DFT results

Within r2SCAN, a Zn atom (bonded to 4 O; 3.41 Å from the defect) at an O vacancy holding one H (charge +1; as H on metal; the missing O was bonded to 1 In and 2 Zn; nearest metals Zn at 1.8 Å, In at 2.2 Å, Zn at 2.3 Å, In at 2.8 Å and Ga at 3.1 Å) in amorphous InGaZnO$_{4}$ generated with a cooling rate of 270 K/ps (remark: such values missed their lab check; a learned potential made the glass; includes a lasting rearrangement of the glass) is found to have a ⁶⁷Zn NQCC (C_Q) of -23.5 MHz and an asymmetry parameter η of the electric field gradient tensor of 0.26.